We ran r2SCAN meta-GGA on the (211) surface of W3Al2C (P4132) and found that its workfunction is 4.18 eV. When CdIn4As4S (R3m) is calculated with r2SCAN+rVV10, the shear modulus G is 26 GPa and the Young's modulus of elasticity is 68 GPa.